Calculated properties

Within HISS+SOC, the Al-Zr compound AlZr3 (No. 187) is found to have a DOS within ~0.2 eV of EF of 0.627 states/eV per atom and a Fermi-surface average of vF of 4.392 10⁵ m/s. Within optB88-vdW, LaNiBi (P63/mmc) (remark: without LO-TO splitting) is found to have a highest-frequency Γ mode without LO–TO splitting of 187 cm⁻¹. CuAu3Sn4Sb4 (P-43m) was studied in PBEsol, where its Hill shear modulus equals 10.60 GPa, its modulus of elasticity (Hill average) equals 30.42 GPa, its maximum phonon frequency at Γ (simulation cell) equals 133.6 cm⁻¹, its mixing energy relative to AuSnSb and CuSnSb in the F-43m structure equals 7.331 meV atom⁻¹ and its ν (Hill average) equals 0.435. Within r2SCAN, InS4SbZn (No. 74) is found to have a density of 4.511 g/cm^3, an average nearest-neighbor distance ⟨dNN⟩ of 2.461 Å, a unit-cell parameter a of 7.578 Å, a lattice parameter b of 7.718 Å, a c of 10.83 Å and an average distance from the Sb site to its 6 nearest neighbors of 2.727 Å. Within MACE-MPA-0 (machine-learned potential), OS3Y4 (No. 65) is found to have a formation energy from the elements of -2.16 eV atom⁻¹. Within r²SCAN+SOC, GeSiSn8 (No. 82) is found to have a mean atomic volume of 32.2 A^3/atom. B2Al2NP3 (C2) was studied in HSE06, where its theoretical band gap equals 0.86 eV. RbKCa2Sb2 (P4mm) was studied in PBEsol, where its total (electronic + ionic) dielectric constant equals 12.5. Within mBEEF, Hf2MnN (hafnium manganese nitride) (No. 63) (remark: doubtful: it includes the strain energy of another functional's geometry) is found to have a formation energy from the elements of -0.93 eV atom⁻¹. Within rVV10, H4In3S4Tl (No. 1) is found to have a hole effective mass mh* harmonically averaged over directions of 1.606 mₑ, a Hill shear modulus of 7.79 GPa, a modulus of elasticity (Hill average) of 19.90 GPa, a maximum phonon frequency at Γ (simulation cell) of 4265 cm⁻¹, a mixing energy relative to InHS and TlHS in the P-1 structure of -3.882 meV atom⁻¹ and a ν (Hill average) of 0.278. Ti2TaZrN4 (titanium tantalum zirconium nitride) (No. 139) was studied in PBEsol, where its electron-phonon resistivity at 300 K equals 22.7 μΩ cm. red zinc diphosphide (-2.25% strain along [001], no Poisson relaxation) was studied in r2SCAN (remark: without LO-TO splitting), where its highest-frequency Γ mode without LO–TO splitting equals 491 cm⁻¹.